Simulation summary

* anatase TiO2 (I41/amd) doped with W on 3.12% of the Ti sites (9.1×10²⁰ cm⁻³), non-SOC calculation, ordered array of neutral impurities, host at its undoped r2SCAN lattice constants: LAK on r²SCAN geometries (remark: the same calculation in HSE06 missed its lab check) optical effective mass (undoped host with as many electrons in rigid bands) 1.14 m_e, unscreened plasma energy (undoped host with as many electrons in rigid bands) 1.49 eV
* BP (F-43m) with 3.12% of the P atoms replaced by Si (1.3×10²¹ cm⁻³), non-SOC calculation, ordered array of neutral impurities, host at its undoped r2SCAN lattice constants: HSE06 on r²SCAN geometries (remark: this method missed its lab check) optical effective mass (undoped host with as many holes in rigid bands) 0.414 m_e, unscreened plasma energy (undoped host with as many holes in rigid bands) 2.11 eV
* Si3Ge (P-4m2) with Be on 2.08% of the Si sites (7.5×10²⁰ cm⁻³), ordered alloy, periodic array of neutral dopants, site beside 2 Si and 2 Ge, at the undoped r2SCAN lattice, site symmetry mm2, no spin-orbit coupling: LAK on r²SCAN geometries (remark: the same calculation in HSE06 missed its lab check; another form is close in energy, and other methods may prefer it) optical effective mass (undoped host with as many holes in rigid bands) 0.389 m_e, unscreened plasma energy (undoped host with as many holes in rigid bands) 2.31 eV
* heavily B-doped Si3Ge (P-4m2) with 0.521% substitution on the Si sublattice (1.9×10²⁰ cm⁻³), ordered alloy, periodic charge-neutral dopants, site bordering 4 Si, lattice of the undoped alloy from r2SCAN, site point group -42m, no spin-orbit coupling: LAK on r²SCAN geometries (remark: the same calculation in HSE06 missed its lab check; another form is close in energy, and other methods may prefer it) optical effective mass (undoped host with as many holes in rigid bands) 0.328 m_e, unscreened plasma energy (undoped host with as many holes in rigid bands) 0.890 eV
* Si_B-doped cubic BN (F-43m) at 1.56% B-site occupancy (1.3×10^21 cm^-3), non-SOC calculation, ordered array of neutral impurities, host at its undoped r2SCAN lattice constants: TASK on r²SCAN geometries (remark: the same calculation in HSE06 missed its lab check) optical effective mass (undoped host with as many electrons in rigid bands) 0.397 m_e, unscreened plasma energy (undoped host with as many electrons in rigid bands) 2.15 eV